Computed values

At the r2SCAN meta-GGA level, HfZr3N (Pm-3m) shows a bulk modulus of 143 GPa.
According to HSE06+D3, Ge2PtS2Te2 (C2/m) has a computed minimum direct energy gap of 1.141 eV.
At the WC level, MgCuO2 (P4/mmm) shows a density of electronic states g(E) within roughly 0.4 eV on either side of the Fermi level of 0.344 states/eV per atom.
At the r2SCAN+D3(BJ) level, neutral V_S (site 3 of 7) in ordered MoS1.75Te0.25 (P3m1) (36-atom cell, from the pure elements) shows an E_f of 3.5 eV.
According to r2SCAN meta-GGA, a (10-10)-oriented surface of barium zirconate (R-3c) (3.4 Å film) has a surface energy σ of 1.0 J m⁻².
According to r2SCAN meta-GGA, In6PSb5 (Pmm2) has an average volume per atom of 34 A^3/atom.
At the AM05 level, Sc_Sb in rhombohedral antimony (R-3m) (6.25% Sc) shows a density of electronic states g(E) within roughly 0.4 eV on either side of the Fermi level of 0.231 states/eV per atom.
At the DFT-LDA level, neutral V_P (next to 7 Mg) in CaMg5P4 (P-3m1) (40-atom cell, from the pure elements) shows an E_f of 3.2 eV.
At the DFT (PBEsol) level, neutral V_Na in NaAuPbTe2 (P-1) (30-atom cell, from the pure elements) shows an E_f of 2.2 eV.
According to HSE06 hybrid DFT, the (001) surface of AgS2 (Pa-3) (15.3 Å film) (remark: doubtful) has an E_vac − EF of 5.5 eV.
According to HSE06 hybrid DFT, a (110)-oriented surface of LaY2Cu (P4/mmm) (9.9 Å film) has a density of electronic states g(E) within roughly 0.2 eV on either side of the Fermi level of 0.751 states/eV per atom.
According to HSE06 hybrid DFT, a (010)-oriented surface of lanthanum diarsenide (P21/c) (3.4 Å film) has an E_vac − EF of 3.5 eV.
At the r2SCAN meta-GGA level, BaCuSi (P213) shows a density of electronic states g(E) within roughly 0.4 eV on either side of the Fermi level of 0.536 states/eV per atom.
According to PBEsol+DMFT, a neutral Ir vacancy in IrNi5 (Amm2) (36-atom cell) has a largest persistent d-electron local moment in the paramagnet of 0.416 Bohr magnetons and a maximum equal-time d-shell moment of 1.064 Bohr magnetons.
According to HSE06 hybrid DFT, a (110)-oriented surface of Heusler TiPd2Al (19.7 Å film) has a density of electronic states g(E) within roughly 0.2 eV on either side of the Fermi level of 0.507 states/eV per atom.
At the HSE06 hybrid DFT level, C substituting for B in LaCoBN (P4/nmm) (1 in 8) shows a ΔE_sub of 1.0 eV.